Compound; Symmetry; System; Method; Density of states within about 0.4 eV of the Fermi level [states/eV per atom]
Rh3Zn; R-3m; In substituting for Zn (site 2 of 2), 1 in 9; r²SCAN+SOC; 1.072